PET-OMat-S (machine-learned potential) gives chalcopyrite LiInTe2 [I-42d] (+1.6% biaxial strain in the (110) plane) a mean atomic volume of 34.8 Å^3/atom. SevenNet-0 (machine-learned potential) gives Co₆Fe₂La₃Ru [C2/m] a mean atomic volume of 17.9 Å^3/atom. PET-OMat-S (machine-learned potential) predicts that Ga₂NP [P3m1] (-1.2% (10-10) biaxial strain) has an energy difference ΔE with respect to the unstrained lattice of 3.259 meV atom⁻¹ and a mean biaxial stress (tension positive) of -2.781 GPa. v2-sregTM predicts that AgAu₂Cu₂ [C2/c] (+0.75% (001) biaxial strain) has a DOS within ~0.2 eV of EF of 0.279 states/eV per atom. LDA gives GeHInSr [P3m1] a computed bandgap energy of 0.47 eV. PET-MAD-S 1.6 (machine-learned potential) gives KBrF2 [R-3m] a lowest zone-center optical phonon frequency (negative if imaginary) of 96.72 cm⁻¹. GW (G0W0@r²SCAN) predicts that HgCd2Zn3Te6 [P3m1] has a computed direct band gap of 1.213 eV. PBEsol gives AsGa₄In₂NP₄ [P1] (-0.5% (100) biaxial strain) a mean atomic volume of 20.2 Å^3/atom.